Compound & Symmetry & System & Theory & Remark & Result & experiment \\
\hline
orthorhombic NiSi & Pmmn & - & DFT-r2SCAN & - & D(E) averaged from about 0.4 eV below to about 0.4 eV above E$_F$ 0.264 states/eV per atom & - \\
TaNb & Cmmm & (010) surface, 4.6 Å film & DFT-PBEsol & - & D(E) averaged from about 0.2 eV below to about 0.2 eV above E$_F$ 1.343 states/eV per atom & - \\
monoclinic NbTe$_2$ & - & - & DFT-PBE & - & formation energy per atom -0.47 eV/atom & - \\
W4Se5Te3 & P1 & neutral Se-on-W antisite (site 3 of 4), 24-atom cell, from the pure elements & PET-MAD-S 1.6 (machine-learned potential) & doubtful: it includes the strain energy of another functional's geometry & formation enthalpy 3.44 eV & - \\
InAl4P3As2 & R3m & - & PET-OMat-S (machine-learned potential) & without LO-TO splitting & ω$_{max}$(Γ) 444 cm^-1 & - \\
B2 MnNi (110) & Pm$\bar{3}$m & film 10.1 angstroms in thickness & DFT-PBEsol & - & avg. NN distance r$_{NN}$ 2.445 Å; film thickness measured between the outermost atomic centers 8.245 Å; minimum atomic pair distance r$_{min}$ 2.376 Å & - \\
rhombohedral ZnGaInO$_4$ & R3m & Bi substituting for Zn, 1 of 4 replaced & MACE-MPA-0 (machine-learned potential) & - & ΔE$_{sub}$ 1.92 eV & - \\
Bh-ordered PtCo (11$\bar{2}$0) & - & film 6.7 angstroms in thickness & DFT-PBEsol & - & D(E) averaged from about 0.2 eV below to about 0.2 eV above E$_F$ 1.364 states/eV per atom; spin polarisation in the vicinity of the Fermi level -70.64 %; largest on-site spin moment 2.002 μB & - \\
orthorhombic Pd$_2$GeSi (100) & Pmn2$_1$ & film 5.2 angstroms in thickness & DFT-PBEsol & - & avg. NN distance r$_{NN}$ 2.412 Å; film thickness measured between the outermost atomic centers 3.373 Å; minimum atomic pair distance r$_{min}$ 2.371 Å & - \\
wurtzite ZnSe & - & Al substituting for Zn, +2% equibiaxial strain parallel to (0001), Al doping level 8.33% & DFT (LDA) & - & calculated width of the largest electronic gap close to E$_F$ 0.883 eV; calculated energy gap between occupied and unoccupied states 0.000 eV & undoped ZnSe (wurtzite, P63mc): band gap = 2.8 eV (300 K, direct) \\
chalcopyrite ZnGeP$_2$ (110) & - & film 7.8 angstroms in thickness & DFT-PBE & - & IP 5.33 eV & - \\
ZnTiO3 & Pna21 & - & PBE+U & - & hole effective mass (harmonic mean over directions) 2.401 mₑ & - \\